DFT results

SrMgSF2 (No. 99) by MS2 -> average volume per atom 17.5 A^3/atom
Cs2NaGaF6 (No. 225) by HSE06 -> lowest optical phonon frequency at Γ (imaginary shown as negative) 78.40 cm-1